Crystal, Symmetry, Functional, Remark, ΔH_f [eV per atom]
TaNbC2, R-3m, RPBE, doubtful: it includes the strain energy of another functional's geometry, -0.63
Pt4RuIrNi2Si8, Cm, DFT-LDA, doubtful: it includes the strain energy of another functional's geometry, -0.71
Ga2NAs, P3m1, DFT (PBEsol), -, -0.11
W2MoSi6, C222, r2SCAN meta-GGA, doubtful: it includes the strain energy of another functional's geometry, -0.30